Calculated properties

| Crystal | Symmetry | System | Method | Remark | Result |
|---|---|---|---|---|---|
| Cd4Te3Se | No. 25 | Se_i | HSE06 | further charges may be stable | (2+/0) charge transition level above the VBM 0.02 eV; (2+/0) charge transition level below the CBM 1.37 eV |
| Ag2In2Te3S | C2 | Ag vacancy | DD-RSH-CAM | - | (0/-) charge transition level above the VBM 0.04 eV; (0/-) charge transition level below the CBM 1.28 eV |
| MgTiIrAl | No. 216 | C_Al | r²SCAN with HSE06 band edges | further charges may be stable | (0/-) charge transition level above the VBM 0.01 eV; (0/-) charge transition level below the CBM 1.61 eV; (-/3-) charge transition level above the VBM 0.22 eV; (-/3-) charge transition level below the CBM 1.40 eV |
| CdZnSe2 | No. 156 | H_i | DD-RSH-CAM | - | (+/-) charge transition level above the VBM 1.92 eV; (+/-) charge transition level below the CBM 0.39 eV |